DFT results

Within r2SCAN+rVV10, CO6SnZn2 (space group P-1) is found to have a formation energy of -1.64 eV/atom.
LaHfO2(AsO4) (space group P-1) was studied in r2SCAN+rVV10, where its formation energy equals -2.89 eV/atom.
HfMoO4 (space group P2_1/c) was studied in r2SCAN+U, where its formation energy equals -2.95 eV/atom.
Within r2SCAN meta-GGA, CuIn5Sr (space group P4bm) is found to have a formation energy of -0.30 eV/atom.